Calculated properties

## amorphous SiO2 with 4.1 OH per nm², reaction O-H* + Mn(EtCp)2 → O-Mn(EtCp)* + EtCpH (Mn(EtCp)2 = bis(ethylcyclopentadienyl)manganese), 1.45 nm² cell
r2SCAN+rVV10 results
remark: this method missed its lab check on barriers; one patch of a glass that a learned potential made; the gas's spin state is unsure; the slab has a lower form
TS energy relative to separated reactants: -0.83 eV

## clean Ru(0001), reaction HfCp2Me2 → C12H15Hf* + H* (by C-H scission; HfCp2Me2 = bis(cyclopentadienyl)dimethylhafnium) at a full inhibitor layer of butanethiol (bound by BuSH → C4H9S* + ½ H2; 5.7 per nm²), less one molecule per cell,, 1.57 nm² supercell, gas pressure 10 Pa
transition-state theory on rev-vdW-DF2//r2SCAN+rVV10 results
remark: not checked against measurements; an unconfirmed saddle; assumes that the H is carried off; the inhibitors move aside, over an unknown barrier; with estimated vibrations
lg(r_net / s⁻¹) per site, competing pathways excluded, T = 150 °C: -18.9
lg(r_net / s⁻¹) per site, competing pathways excluded, T = 250 °C: -16.0
lg(r_net / s⁻¹) per site, competing pathways excluded, T = 350 °C: -13.9

## amorphous MoO3 with 4.1 OH per nm² (a model of molybdenum's native oxide), reaction RuCp2 → Ru(C5H5)* + C5H5* (RuCp2 = bis(cyclopentadienyl)ruthenium), 1.46 nm² cell, gas at 10 Pa
transition-state theory on rev-vdW-DF2//r2SCAN+rVV10 results
remark: this method missed its lab check on sticking probabilities; a higher saddle may lie on the way; a lower path may exist; a structure isn't fully relaxed; an electron probably moves on adsorption; one patch of a glass that a learned potential made; the adsorbed molecule is an ion; the path was followed in a higher electronic state; the product can fall back, so it assumes a further step that takes 1 s; the saddle covers only part of the step; with estimated vibrations
lg(r_net / s⁻¹) per site, competing pathways excluded, T = 150 °C: -35.1
lg(r_net / s⁻¹) per site, competing pathways excluded, T = 250 °C: -30.9
lg(r_net / s⁻¹) per site, competing pathways excluded, T = 350 °C: -28.1
lg(r_net / s⁻¹) per site, competing pathways excluded, T = 450 °C: -26.0

## bare Cu(111), reaction [C2H3O2]* + Hf(OiPr)4 → OiPr* + [C2H3O2]Hf(OiPr)3* (Hf(OiPr)4 = tetraisopropoxohafnium) at a full inhibitor layer of acetic acid (bound by AcOH → C2H3O2* + ½ H2; 6.7 per nm²), less one molecule per cell,, 1.48 nm² cell, gas at 10 Pa
transition-state theory on r2SCAN+rVV10 results
remark: not checked against measurements; an unconfirmed saddle; the product can fall back, so it assumes a further step that takes 1 s; with estimated vibrations
lg(r_net / s⁻¹) per site, competing pathways excluded, T = 150 °C: -3.4
lg(r_net / s⁻¹) per site, competing pathways excluded, T = 250 °C: -5.7
lg(r_net / s⁻¹) per site, competing pathways excluded, T = 350 °C: -7.3